Computed values

Within ωB97M(2)//PBE0-D3(BJ), the gas-phase reaction Hf(NMe2)3(OMe) → Hf(NMe2)3 + OMe (remark: not checked against measurements) is found to have a DH_298 (bond dissociation enthalpy) of 506.1 kJ mol⁻¹.
Within ωB97M-V//PBE0-D3(BJ), the gas-phase reaction GeH2(NH3) → GeH2 + NH3 (remark: not checked against measurements) is found to have a DH_298 (bond dissociation enthalpy) of 89.8 kJ mol⁻¹, a free energy change ΔG for the reaction at 298 K, 1 bar of 51 kJ mol⁻¹, a free energy change ΔG for the reaction at 500 K, 1 bar of 25 kJ mol⁻¹ and a free energy change ΔG for the reaction at 700 K, 1 bar of 0.0 kJ mol⁻¹.
the gas-phase reaction SiF(OMe)3 → Si(OMe)3 + F was studied in CCSD(T)//PBE0-D3(BJ), where its DH_298 (bond dissociation enthalpy) equals 688.7 kJ mol⁻¹.
Within PBE0-D3(BJ), the gas-phase reaction LaCl3(SMe2) → LaCl3 + Me2S (remark: not checked against measurements) is found to have a DH_298 (bond dissociation enthalpy) of 103.4 kJ mol⁻¹ and a reaction entropy at 298 K and 1 bar of 154 J/(mol K).
Within ωB97M-V//PBE0-D3(BJ), the gas-phase reaction NiCl2(tmeda) → NiCl(tmeda) + Cl (tmeda: tetramethylethylenediamine) is found to have a DH_298 (bond dissociation enthalpy) of 360.5 kJ mol⁻¹, a free energy change ΔG for the reaction at 298 K, 1 bar of 318 kJ mol⁻¹, a free energy change ΔG for the reaction at 500 K, 1 bar of 289 kJ mol⁻¹ and a free energy change ΔG for the reaction at 700 K, 1 bar of 260 kJ mol⁻¹.
the gas-phase reaction Ir(allyl)(CO)3 → Ir(allyl)(CO)2 + CO was studied in PBE0-D3(BJ) (remark: not checked against measurements), where its DH_298 (bond dissociation enthalpy) equals 86.1 kJ mol⁻¹ and its reaction entropy at 298 K and 1 bar equals 152 J/(mol K).
Within r2SCAN-D4//PBE0-D3(BJ), the gas-phase reaction BiMeCl2 → BiCl2 + Me (remark: not checked against measurements) is found to have a DH_298 (bond dissociation enthalpy) of 192.5 kJ mol⁻¹.
the gas-phase reaction SiHF3 → SiHF2 + F was studied in CCSD(T)//PBE0-D3(BJ), where its DH_298 (bond dissociation enthalpy) equals 684.8 kJ mol⁻¹.
the gas-phase reaction Cu(hfac)2(OMe2) → Cu(hfac)2 + Me2O (hfac: hexafluoroacetylacetonato) was studied in r2SCAN-D4//PBE0-D3(BJ) (remark: this method missed its lab check), where its DH_298 (bond dissociation enthalpy) equals 51.2 kJ mol⁻¹.
Within ωB97M(2)//PBE0-D3(BJ), the gas-phase reaction AsMe2(OiPr) → AsMe2 + OiPr (remark: not checked against measurements) is found to have a DH_298 (bond dissociation enthalpy) of 315.9 kJ mol⁻¹.
Within r2SCAN-D4//PBE0-D3(BJ), the gas-phase reaction Ru(PhEt)(chd) → Ru(chd) + PhEt (PhEt: ethylbenzene, chd: 1,3-cyclohexadiene) (remark: not checked against measurements) is found to have a DH_298 (bond dissociation enthalpy) of 313.9 kJ mol⁻¹.
the gas-phase reaction SnCl4(SMe2) → SnCl4 + Me2S was studied in CCSD(T)//PBE0-D3(BJ) (remark: not checked against measurements), where its DH_298 (bond dissociation enthalpy) equals 42.4 kJ mol⁻¹.
the gas-phase reaction BF3(CO) → BF3 + CO was studied in ωB97M(2)//PBE0-D3(BJ) (remark: this method missed its lab check; a ligand is only loosely held), where its DH_298 (bond dissociation enthalpy) equals 7.4 kJ mol⁻¹.
Within ωB97M-V//PBE0-D3(BJ), the gas-phase reaction InMe2(OAc) → InMe2 + OAc (remark: not checked against measurements) is found to have a DH_298 (bond dissociation enthalpy) of 454.3 kJ mol⁻¹, a free energy change ΔG for the reaction at 298 K, 1 bar of 401 kJ mol⁻¹, a free energy change ΔG for the reaction at 500 K, 1 bar of 364 kJ mol⁻¹ and a free energy change ΔG for the reaction at 700 K, 1 bar of 326 kJ mol⁻¹.
Within ωB97M-V//PBE0-D3(BJ), the gas-phase reaction SiMe2(NMe2)2 → SiMe2(NMe2) + NMe2 (remark: not checked against measurements) is found to have a DH_298 (bond dissociation enthalpy) of 406.5 kJ mol⁻¹, a free energy change ΔG for the reaction at 298 K, 1 bar of 347 kJ mol⁻¹, a free energy change ΔG for the reaction at 500 K, 1 bar of 305 kJ mol⁻¹ and a free energy change ΔG for the reaction at 700 K, 1 bar of 265 kJ mol⁻¹.
Within r2SCAN-D4//PBE0-D3(BJ), the gas-phase reaction Zn(SiH3)Cl → Zn(SiH3) + Cl is found to have a DH_298 (bond dissociation enthalpy) of 449.1 kJ mol⁻¹.